First-principles data

[DFT-PBEsol] Al3Pt2La (space group P6/mmm), neutral Pt_Al, relative to the pure elements, supercell of 36 atoms: formation energy E_f = -0.36 eV
[DFT (r2SCAN)] WZn2CuO6 (space group P1), neutral V_Zn (5-fold site), relative to the pure elements, supercell of 30 atoms: formation energy E_f = 4.30 eV
[r2SCAN+SOC] SnCdAsSb (space group I2_12_12_1), neutral Sb_i, relative to the pure elements, supercell of 32 atoms (remark: doubtful: it includes the strain energy of another functional's geometry): formation energy E_f = 2.81 eV
[DFT (r2SCAN)] CdNi4Lu (space group F-43m), neutral V_Ni, relative to the pure elements, supercell of 24 atoms: formation energy E_f = 1.66 eV
[DFT (LDA)] Al4GaInAs6 (space group Cm), neutral V_As (site 2 of 6), relative to the pure elements, supercell of 36 atoms (remark: doubtful: it includes the strain energy of another functional's geometry): formation energy E_f = 3.50 eV
[hybrid DFT (HSE06)] InGa4BP6 (space group P1), neutral P vacancy (site 4 of 6), 24-atom cell, from the pure elements (remark: doubtful: it includes the strain energy of another functional's geometry): formation energy E_f = 2.83 eV
[PET-OMAD-S (machine-learned potential)] L13 CuPt3, neutral Pt_Cu, Cu-rich environment, 32 atoms per supercell: formation energy E_f = 0.75 eV
[hybrid DFT (HSE06)] Pt3TiCa2Si4 (space group P-4m2), neutral V_Pt (4-fold site), relative to the pure elements, supercell of 30 atoms (remark: doubtful: it includes the strain energy of another functional's geometry): formation energy E_f = 3.90 eV
[optB88-vdW] Mg3Cd2HgS6 (space group Cm), neutral Mg vacancy (site 1 of 3), 36-atom cell, from the pure elements (remark: doubtful: it includes the strain energy of another functional's geometry): formation energy E_f = 6.08 eV
[SevenNet-l3i5 (machine-learned potential)] Li3BaTa4O12 (space group Im-3), neutral Ta-on-Li antisite, 40-atom cell, from the pure elements: formation energy E_f = 3.99 eV
[r2SCAN+D4] GaAlPSb (space group P-4m2), neutral P-on-Ga antisite, 32-atom cell, from the pure elements: formation energy E_f = 2.33 eV
[SevenNet-l3i5 (machine-learned potential)] Zn8LaMg4 (space group C2/m), neutral Zn_Mg (site 1 of 2), relative to the pure elements, supercell of 26 atoms: formation energy E_f = -0.08 eV
[DFT (r2SCAN)] ordered Sn0.5Si2.5Ge2C (space group P1), neutral Sn_Ge (site 2 of 4), relative to the pure elements, supercell of 24 atoms: formation energy E_f = 1.04 eV
[hybrid DFT (HSE06)] Al4NiRh2Ir (space group R-3m), neutral V_Ir, relative to the pure elements, supercell of 32 atoms (remark: doubtful: it includes the strain energy of another functional's geometry): formation energy E_f = 1.93 eV
[PET-OMat-S (machine-learned potential)] ordered Sn0.1Ge0.9 (space group I-4m2), neutral V_Ge (site 5 of 5), Ge-rich environment, 30 atoms per supercell: formation energy E_f = 1.58 eV
[r2SCAN+rVV10] Al2CaS2Se2 (space group Cccm), neutral V_Se, relative to the pure elements, supercell of 56 atoms: formation energy E_f = 3.67 eV
[DFT-PBEsol] SnPdSe4, neutral Se_Sn in a sheet, relative to the pure elements, supercell of 36 atoms: formation energy E_f = 1.47 eV
[vdW-DF] Sn2CuAg5 (space group Fmm2), neutral V_Cu, relative to the pure elements, supercell of 32 atoms (remark: doubtful: it includes the strain energy of another functional's geometry): formation energy E_f = -0.02 eV
[r2SCAN+D3(BJ)] NbZr2Hf2S10 (space group P3m1), neutral V_Zr (site 1 of 2), relative to the pure elements, supercell of 45 atoms (remark: doubtful: the cells may differ in a second way, such as a distortion that only some of them made, so their differences needn't come from the stated change): formation energy E_f = 8.23 eV
[SevenNet-l3i5 (machine-learned potential)] Bi2Sb4SeTe8, neutral Te_Bi (next to 2 Se and 4 Te) in a sheet, relative to the pure elements, supercell of 30 atoms: formation energy E_f = 0.91 eV
[SevenNet-l3i5 (machine-learned potential)] PtAu3 (space group Pmm2), neutral Au vacancy (site 1 of 3), 32-atom cell, Pt-rich: formation energy E_f = 0.33 eV
[DFT-PBEsol] Cu2YBaGe2 (space group P-3m1), neutral V_Ba, relative to the pure elements, supercell of 24 atoms: formation energy E_f = 3.28 eV
[r2SCAN+rVV10] Mo5Nb7 (space group Cmmm), neutral N_i, Mo-rich environment, 24 atoms per supercell: formation energy E_f = -2.01 eV
[DFT-PBEsol] CoPdAu2In (space group P3m1), neutral Co-on-Au antisite (8-fold site), 30-atom cell, from the pure elements: formation energy E_f = 1.29 eV